formula; space group; method; result
Ba2CaP2; P21/c; r2SCAN+rVV10; "avg. Bader vol. (Ba) 31.1 Å^3; avg. Bader vol. (Ca) 14.7 Å^3; avg. Bader vol. (P) 44.2 Å^3"
Zn3AsI2Cl; Pm, #6; r2SCAN+rVV10; "avg. Bader vol. (Zn) 16.2 Å^3; avg. Bader vol. (As) 31.0 Å^3; avg. Bader vol. (I) 42.8 Å^3; avg. Bader vol. (Cl) 31.9 Å^3"
Pr3NS3; Pnma; r²SCAN; "avg. Bader vol. (Pr) 20.0 Å^3; avg. Bader vol. (N) 16.6 Å^3; avg. Bader vol. (S) 30.1 Å^3"
LaPtSnSi; P21/m; r²SCAN; "avg. Bader vol. (La) 22.6 Å^3; avg. Bader vol. (Pt) 24.6 Å^3; avg. Bader vol. (Sn) 30.2 Å^3; avg. Bader vol. (Si) 12.9 Å^3"
Rb2ScSe3; Cmcm, #63; r2SCAN+rVV10; "avg. Bader vol. (Rb) 29.6 Å^3; avg. Bader vol. (Sc) 11.5 Å^3; avg. Bader vol. (Se) 41.2 Å^3"
Hf3N4; R-3m, #166; r²SCAN; "avg. Bader vol. (Hf) 10.7 Å^3; avg. Bader vol. (N) 13.0 Å^3"
Sr2AgGa4Al3; P-4m2, #115; r²SCAN; "avg. Bader vol. (Sr) 19.4 Å^3; avg. Bader vol. (Ag) 23.5 Å^3; avg. Bader vol. (Ga) 26.7 Å^3; avg. Bader vol. (Al) 14.8 Å^3"
K3La2PrO6; C2/m, #12; r²SCAN; "avg. Bader vol. (K) 20.0 Å^3; avg. Bader vol. (La) 19.4 Å^3; avg. Bader vol. (Pr) 18.2 Å^3; avg. Bader vol. (O) 17.4 Å^3"